At the PBE0-D3(BJ)//ωB97X-D3(BJ) level, the gas-phase dissociative ionization e⁻ + nHexNH2 → CH3CH2CH2CH2CH2CH2NH⁺ (rearranged) + H + 2 e⁻ (parent molecule: hexylamine) shows a thermochemical threshold at 0 K of 9.22 eV.
According to ωB97M-V//ωB97X-D3(BJ), the gas-phase electron-impact dissociative ionization e + WBr₂ → WBr⁺ + Br + 2e (remark: not checked against measurements) has a thermochemical threshold at 0 K of 11.65 eV.